Calculated properties

We ran DFT-r2SCAN on theta-phase CuAl2, (112)[1-10] symmetric tilt GB, Ta on Cu site (Cu substitutional site, 1.5 Å off the boundary plane, 1 solute/0.83 nm²) (remark: not checked against measurements) and found that its segregation energy relative to a substitutional site in bulk CuAl2 (negative = favorable segregation) is -0.78 eV.